Computed values

oxygen on a monolayer of Re on Ir on Pd(111) at -3.5% strain
functional: r2SCAN (our DFT code)
O adatom adsorption energy (1/4 ML): -3.33 eV
ΔE_ads(O, 1/4 → 1/2 ML): -3.34 eV
oxygen adsorption energy for the coverage step from 1/2 to 1 ML: -3.08 eV
surface-normal vibrational wavenumber of O at 1/4 ML: 554 1/cm

the insertion of AlF into H3Si-SnH3
functional: ωB97M-V (PySCF)
insertion barrier relative to separated reactants: 118.04 kJ mol⁻¹
overall reaction energy: -48.20 kJ mol⁻¹
singlet–triplet gap of the inserting species: 357.28 kJ mol⁻¹

a Σ7(123) grain boundary in Mo, second form, with C in hole 1
functional: r2SCAN (CP2K, on a learned potential's structure)
area-specific resistance: 0.9027 fΩ m²

O2 on Ru(0001) under +2% strain, precovered with 3/8 ML O next to the pair
functional: BEEF-vdW (Quantum ESPRESSO)
O2 dissociation barrier: 0.00 eV
ΔE for dissociative adsorption of O2: -3.64 eV
work function of the surface without the incoming O2: 5.71 eV

Cu Σ3(112) grain boundary with a vacancy at the tight site
functional: PET-MAD (a learned potential)
segregation energy normalized by the number of defects: -1.18 eV
grain boundary energy: 0.658 J/m2
excess free volume: 0.106 Å

B for Si in plane 3 (site 2, with 4 Si as neighbours) at a contact of amorphous Ti0.50Si0.50 on Si, sample 26
functional: a tunnelling model on HSE06 with spin–orbit coupling
log10 of the specific contact resistivity in Ω·cm²: -8.69

Σ13(510) grain boundary in molybdenum modeled in a 2-fold cell containing sulfur at interstitial position 1 and oxygen at interstitial position 2
functional: r2SCAN (our DFT code, on a learned potential's structure)
area-specific resistance: 0.8764 fΩ m²

oxygen adsorbed on a single atomic layer of zinc on platinum (111) subjected to -4.5% strain
functional: r2SCAN (our DFT code, four layers)
O adatom adsorption energy (1/4 ML): -2.20 eV
ΔE_ads(O, 1/4 → 1/2 ML): -1.53 eV
oxygen adsorption energy for the coverage step from 1/2 to 1 ML: 0.559 eV
change in surface work function upon adsorption of 1/4 ML: 0.77 eV
surface-normal vibrational wavenumber of O at 1/4 ML: 420 1/cm